DFT results

We ran hybrid DFT (HSE06) on interstitial N in HfZrO4 [Pc] (net spin 1 μB at charge -2 and 0 μB at charge -3) (remark: one charge is never the lowest (negative U); the same atoms are lower as another defect; such values missed their lab check) and found that its full width at half maximum of the emission band at 0 K for electron capture at charge -2 is 0.60 eV.
When F on O's site next to Sn on Si's site in alpha-quartz SiO2 [P3221] (net spin 1 μB at charge 0 and 0 μB at charge -1, in a metastable form at charge -1) is calculated with DD-r²SCAN (remark: it has rearranged away from the named sites; such values missed their lab check), the full width at half maximum of the emission band at 0 K for electron capture at charge 0 is 0.58 eV and the photoluminescence linewidth at 0 K for recombination of a valence-band hole with the defect in charge state -1 is 0.57 eV.
When chromium at the gallium position in GaSb (M_tot = 3 μ_B at q = 0, M_tot = 4 μ_B at q = -1) is calculated with DFT (r2SCAN) (remark: may be a broken-symmetry spin state; such values missed their lab check), the photoluminescence linewidth at 0 K for recombination of a valence-band hole with the defect in charge state -1 is 0.06 eV.
We ran DFT (r2SCAN) on the vacancy-aluminum pair (V_Ga–Al_Ga) in ZnGaInO4 [P2/m] (cation-ordered structure, total magnetic moment 0 μB for q = -1 and 1 μB for q = -2, metastable configuration at q = -1) (remark: one charge is never the lowest (negative U); a lower electronic state was found; less sure for a partly filled level; such values missed their lab check) and found that its full width at half maximum of the emission band at 0 K for electron capture at charge -1 is 0.32 eV.
When the vacancy-oxygen pair (V_C–O_C) in 4H-SiC (h and k C sites, moment 0 μB for q = 0 and 1 μB for q = -1, metastable structure for q = 0) is calculated with HISS (remark: such values missed their lab check), the photoluminescence linewidth at 0 K for recombination of a valence-band hole with the defect in charge state -1 is 0.40 eV.
We ran hybrid DFT (HSE06) on tin at the zirconium position in baddeleyite (ZrO2) (M_tot = 0 μ_B at q = 0, M_tot = 1 μ_B at q = -1) (remark: one charge is never the lowest (negative U); the host also self-traps holes; such values missed their lab check) and found that its photoluminescence linewidth at 0 K for recombination of a valence-band hole with the defect in charge state -1 is 0.62 eV.
We ran DFT (r2SCAN) on iron at the aluminum position in AlN (M_tot = 4 μ_B at q = +1, M_tot = 5 μ_B at q = 0) (remark: such values missed their lab check) and found that its full width at half maximum of the emission band at 0 K for electron capture at charge +1 is 0.55 eV.
We ran DFT (r2SCAN) on a missing silicon atom in zircon (ZrSiO4) (M_tot = 1 μ_B at q = -3, M_tot = 0 μ_B at q = -4) (remark: one charge is never the lowest (negative U); such values missed their lab check) and found that its full width at half maximum of the emission band at 0 K for electron capture at charge -3 is 0.62 eV and its photoluminescence linewidth at 0 K for recombination of a valence-band hole with the defect in charge state -4 is 0.43 eV.